DFT results

Task: estimate the LAK result for ordered NiS₀.₅Se₀.₅ (P4̄m2, tetragonal) (using the Pt₂SSe cell parameters).
Answer: spin polarisation near the Fermi level -32.72 %

Task: estimate the DFT (r2SCAN) result for SrVF6 (R-3m).
Answer: net moment 0.12 μB/atom

Task: estimate the PET-OMat-S (machine-learned potential) result for Pd₂CeCaAs₂ (Pmma, orthorhombic).
Answer: energy of formation -1.06 eV/atom

Task: estimate the DD-r²SCANH result for NaRbCsAs (P6₃mc, hexagonal).
Answer: calculated band gap 1.13 eV

Q: What does DFT (LDA) give for ordered In₀.₆Ga₀.₄P (I4̄m2, tetragonal)?
A: The hole mass (harmonic mean over directions) is 0.137 m_e.

Q: What does hybrid DFT (HSE06) give for NiCuCoTi (F4̄3m, cubic) (remark: without LO-TO splitting)?
A: The top optical phonon is 254 cm-1.

Task: estimate the DFT-PBEsol result for LaMn2GeSi (I4mm) (spins alternating (100) planes).
Answer: volume 17.4 Å³/atom

Q: What does DFT-PBEsol give for Ba₂AsBr (R3̄m, rhombohedral)?
A: The bulk modulus is 28 GPa.

Q: What does DFT (LDA) give for BiSnIn (P4̄3m, cubic) (remark: doubtful)?
A: The density of states within about 0.4 eV of the Fermi level is 0.571 states/eV per atom.

Task: estimate the hybrid DFT (HSE06) result for NaCdI3 (R-3) (-1% biaxial strain in the (0001) plane) (remark: doubtful).
Answer: hole mass (harmonic mean over directions) 0.933 m_e

Q: What does PET-OMAD-S (machine-learned potential) give for ZrHf₃CN₂ (R3m, rhombohedral)?
A: The lowest optical phonon at the zone centre (negative if imaginary) is 65.68 cm⁻¹.

Q: What does DFT (r2SCAN) give for In₃Li (Pm3̄m, cubic)?
A: The bulk modulus is 41 GPa.

Q: What does PET-OMat-S (machine-learned potential) give for InLuSr₂Te₄ (P2/m, monoclinic)?
A: The lowest optical phonon at the zone centre (negative if imaginary) is 38.89 cm⁻¹.

Task: estimate the DFT (r2SCAN) result for ordered In₀.₅Ga₀.₅P₀.₅Sb₀.₅ (P3m1, trigonal).
Answer: shear modulus (Hill average) 34.21 GPa, Young's modulus (Hill average) 86.34 GPa, elastic constant C11 111.6 GPa, elastic constant C12 39.76 GPa and elastic constant C13 26.89 GPa

Q: What does DFT-PBEsol give for PtPdLaGe₂ (F222, orthorhombic) (F222 configuration)?
A: The volume is 19.0 Å³/atom.

Q: What does DFT (r2SCAN) give for La2Zr2S7 (Fd-3m)?
A: The energy of formation is -2.08 eV/atom.

Task: estimate the DFT-PBEsol result for AlCd₂NS₂ (Cmc2₁, orthorhombic).
Answer: calculated smallest direct gap 1.561 eV

Task: estimate the hybrid DFT (HSE06) result for UPt4Sn (F-43m).
Answer: volume 18.2 Å³/atom

Q: What does PET-OMat-S (machine-learned potential) give for AlV₄CuTe₈ (P4̄2m, tetragonal)?
A: The bulk modulus is 22 GPa.

Q: What does mBEEF give for Ru₂CuAg₃ (Amm2, orthorhombic)?
A: The density of states within about 0.2 eV of the Fermi level is 0.645 states/eV per atom, the spin polarisation near the Fermi level is -37.29 % and the largest spin moment on one atom is 1.839 μB.

Q: What does DFT (r2SCAN) give for AlAuTi (P6₃/mmc, hexagonal) (+0.75% isotropic strain within the (101̄0) plane)?
A: The lattice constant c is 5.797 Å, the density is 9.194 g/cm³, the mean distance to the nearest neighbour is 2.662 Å, the shortest distance from Al to its first shell of neighbours is 2.544 Å, the longest distance from Al to its first shell of neighbours is 2.944 Å and the strain normal to the (10-10) plane is -0.572 %.
In experiments on unstrained AlAuTi (InNi2 type, P63/mmc), a = 4.407, c = 5.829 Å (annealed at 500 C, quenched, X-ray powder diffraction).

Task: estimate the hybrid DFT (HSE06) result for Ca₂Si₃O₈ (C2/m, monoclinic).
Answer: mean distance from the Ca site to its 6 nearest neighbours 2.333 Å

Task: estimate the DFT (r2SCAN) result for ordered Hf₁.₅Zr₀.₅C (R3̄m, rhombohedral).
Answer: energy of formation -0.79 eV/atom

Task: estimate the hybrid DFT (HSE06) result for Pt3ZnSb2 (Cmcm).
Answer: calculated band gap 0.00 eV

Task: estimate the PET-MAD-S 1.6 (machine-learned potential) result for ordered Hg₀.₇₅Mg₀.₂₅S₀.₅Se₀.₅ (Cmm2, orthorhombic).
Answer: volume 27.0 Å³/atom

Q: What does DFT (r2SCAN) give for LaSH (P6̄m2, hexagonal)?
A: The elastic Debye temperature is 401.3 K.

Q: What does SOGGA give for NiPtCo₂ (Amm2, orthorhombic) (-4.5% isotropic strain within the (100) plane)?
A: The largest spin moment on one atom is 1.726 μB.

Q: What does hybrid DFT (HSE06) give for ordered Zr₀.₅Ti₀.₅PdSi (R3m, rhombohedral)?
A: The volume is 17.5 Å³/atom.

Task: estimate the WC result for Al₄Mn (I4/m, tetragonal).
Answer: net moment 0.26 μB/atom

Task: estimate the PET-OMAD-S (machine-learned potential) result for Ru₃NbTa₂ (P4/mmm, tetragonal).
Answer: volume 15.6 Å³/atom

Q: What does vdW-DF3-opt1 give for vanadium digermanide (I4/mmm, tetragonal)?
A: The bulk modulus is 140 GPa.

Task: estimate the r²SCAN+rVV10 result for Yb3InC (Pm-3m).
Answer: volume 24.3 Å³/atom